DFT results

formula; system; method; remark; result
I atom transfer from adsorbed SiI3 to the Si-terminated TaSi2(10-12) surface, leaving SiI2*; -; harmonic transition-state theory on r2SCAN+rVV10//rev-vdW-DF2; "the same calculation in rev-vdW-DF2 missed its lab check on barriers; the surface itself rearranges"; log10(k_rev/s⁻¹) at 300 °C, per site at unit coverages 7.3
OH-terminated amorphous InGaZnO4 (6.9 OH nm⁻²); "surface Ga atom (bonded to 4 O, and to O of the adsorbate; 2.4 Å below the adsorbate-free surface's top heavy atom) beside intact adsorbed HCOOH, coverage = 0.86/nm2"; PBEsol ΔSCF on r2SCAN+rVV10 geometries; "its lab check passed, but had no case like this; one small patch, and a learned potential made the glass; the surface is metastable, as it has a lower form"; Ga 2p3/2 binding energy shift relative to the substrate peak 0.63 eV
Ru(acac)3(ads) on Ru(0001) at a precoverage of 5.0 O nm⁻²; 1.59 nm² cell, acac: acetylacetonate; r2SCAN+rVV10//rev-vdW-DF2; the same calculation in rev-vdW-DF2 missed its lab check on clean surfaces; "Ead (negative = bound) -3.40 eV; adsorption energy difference from the bare surface (positive if weaker) 0.40 eV"
CHCCHCO* → CCCHCO* + H* on Co(0001); -; harmonic transition-state theory on rev-vdW-DF2; this method missed its lab check on barriers; "log₁₀ of the forward rate constant kf (s⁻¹) at 200 °C 3.7; log₁₀ of the forward rate constant kf (s⁻¹) at 300 °C 5.5; log₁₀ of the forward rate constant kf (s⁻¹) at 400 °C 6.7; log10(k_rev/s⁻¹) at 300 °C, per site at unit coverages 7.6; log10 of the fraction of gas-phase collisions with the surface that lead to reaction at 300 °C 0.0"
gaseous OsMe2; name: dimethylosmium; r2SCAN-D4//ωB97X-D3(BJ); the singlet is spin-contaminated, so the true gap is probably about twice this; E(singlet) − E(triplet) 0.35 eV
amorphous Si3N4 with surface densities of 4.3 NH2 and 4.3 NH per nm²; "reaction EtOH → OEt* + H* (by O-H scission, opening one of the surface's Si-N bonds; EtOH = ethanol), 1.16 nm² supercell, gas pressure 10 Pa"; transition-state theory on ωB97M-V//r2SCAN+rVV10; "r2SCAN+rVV10 missed its lab check on sticking probabilities; its edge-sharing tetrahedra may be unusually reactive; one patch of a glass that a learned potential made; the product can fall back, so it assumes a further step that takes 1 s; the slab has a lower form"; "log10 of the net turnover frequency in s⁻¹ at 150 °C, neglecting competing reactions -7.0; log10 of the net turnover frequency in s⁻¹ at 250 °C, neglecting competing reactions -5.8; log10 of the net turnover frequency in s⁻¹ at 350 °C, neglecting competing reactions -5.4; log10 of the net turnover frequency in s⁻¹ at 450 °C, neglecting competing reactions -6.3"
amorphous In-Ga-Zn oxide (In:Ga:Zn = 5:1:3); "O atom (bonded to 1 In and 3 Zn; 3.68 Å from the defect) at an O vacancy (charge +2; the missing O was bonded to 1 Ga and 2 Zn; nearest metals Zn at 2.4 Å, Ga at 2.5 Å, Zn at 2.7 Å, Zn at 3.0 Å and Zn at 3.4 Å)"; HSE06 on r2SCAN geometries; "such values missed their lab check; a learned potential made the glass; includes a lasting rearrangement of the glass"; nuclear quadrupole coupling constant C_Q of ¹⁷O 4.21 MHz
process H2O2 + SiH(GeH3)3 → H2O + Si(OH)(GeH3)3 in the aqueous phase; undissociated solutes at 1 mol L⁻¹ in pure water, no explicit solvent molecules; DLPNO-CCSD(T)/CBS//B3LYP-D4 plus ωB97M-V/SMD solvation; checked against only a few measurements; reaction free energy at 25 °C -407.9 kJ/mol
wurtzite Ga0.75Sc0.25N with Gd on 4.17% of the cation sites; stress-free, one quasi-random Ga34Sc12Gd2N48 cell, uniform polarization reversal through the layered hexagonal structure; DFT (LDA); "the same calculation in r2SCAN+rVV10 missed its lab check; real films switch at far lower fields"; "intrinsic coercive field from max. dE/dP along the path, forward switching 22.3 MV/cm; intrinsic coercive field from the maximum slope of the switching path, backward 22.2 MV/cm"
AlCl3 on the hydroxylated (001) facet of anatase-phase TiO2 carrying 4.7 terminal OH groups per nm²; 0.78 intact molecules per nm²; rev-vdW-DF2//r2SCAN+rVV10; "not checked against measurements; the real surface's reconstruction is left out; counts from the monomer, though the vapour can be largely dimers"; energy of adsorption, negative when adsorption is favorable -2.00 eV
alpha-cristobalite SiO2 (101) surface, single silanol coverage 4.9 /nm²; "reaction O-SiH3* + NH3 → O-SiH2(NH2)* + H2 (co-reactant's ligand exchange; following O-H* + SiH3(NiPr2) → O-SiH3* + HNiPr2; the grafted Si is bonded to one O of the surface), 1.63 nm² surface cell"; ωB97M-V//r2SCAN+rVV10; not checked against measurements; "reactant adsorption energy (negative if bound) -0.65 eV; E_rxn (separated products vs. separated reactants) -0.85 eV; E(adsorbed products) − E(separated reactants), before desorption -0.92 eV; energy needed to release the adsorbed product into the gas phase 0.07 eV"
the aqueous cleavage of the Si-N bond of Si(NH2)2-NH in the ring Si(NH2)2NH(SiH2NH) (a cluster model of silicon nitride) by water (helped by H3PO4); 3 further explicit waters, etchant at 1 mol/L, associative path; LC-ωPBE-D3(BJ)/SMD//B3LYP-D4; this method missed its lab check; "Gibbs free energy of the third intermediate (adduct) relative to the separated reactants at 25 °C -74.9 kJ/mol; Gibbs energy of the fourth transition state relative to the separated reactants (Si-O forms and H transfer, 25 °C) -43.5 kJ/mol; G_rel of the 4th intermediate (adduct, 25 °C, separated reactants as reference) -118.4 kJ/mol; Gibbs free energy at 25 °C of the fifth transition structure (breaking Si–O bond) referenced to the infinitely separated reactants -32.1 kJ/mol; free energy of intermediate 5 (adduct) at 25 °C with respect to the separated reactants -87.2 kJ/mol; ΔG(TS6, Si–N cleavage) vs. separated reactants at 25 °C -74.2 kJ/mol"
the reaction AlH(acac)* → AlH* + acac* on Al/Ir-terminated IrAl(110); acac: acetylacetonate; harmonic transition-state theory on r2SCAN+rVV10//rev-vdW-DF2; "the same calculation in rev-vdW-DF2 missed its lab check on barriers; the saddle has no imaginary mode on a rigid slab; the surface itself rearranges; the barrier may be far too high, as the path may not begin at the reactant's lowest pose"; log10(k_rev/s⁻¹) at 300 °C, per site at unit coverages 6.1
F dopant at the O site of amorphous In-Ga-O with cation ratio In:Ga = 1:2; O position with first-shell Ga at 1.88, 1.91, 1.95 Å in the undefected host, EF at the CB minimum, (1/2)F2 and (1/2)O2 as energy references; DFT (r2SCAN); "a learned potential made the glass; not checked against measurements; one site in one model; in a larger cell the conduction band may take its electrons"; E_form, charge state -1 1.43 eV
P21/c Hf0.5Zr0.5O2 with 6.25% of the cations replaced by Ti; lattice-matched to the polar phase's (001) plane under -2% biaxial strain, own minimum-energy orientation, cation disorder from a single Hf15Zr15Ti2O64 SQS; DFT (r2SCAN); not checked against measurements; "tr(ε^S)/3 (static, relative) 19.2; clamped static out-of-plane κ for the long axis along the film normal and the 2-fold axis in the film plane 16.1; average high-frequency dielectric constant ε∞ 4.85; lowest principal static κ at fixed strain 15.6; second-largest principal static permittivity at constant strain 20.6; greatest principal value of the static relative permittivity tensor at zero strain change 21.4"
the reaction PH3* → PH2* + H* on Rh(211); -; rev-vdW-DF2; the saddle is mainly another motion than the bond's breaking; "breaking P-H bond distance at the TS 1.47 angstrom; abs(ν_imag) at the TS, rigid slab 260 cm-1; total net Bader charge of the adsorbed species in the TS geometry 0.18 e; ΔZPE‡ (forward) -0.05 eV"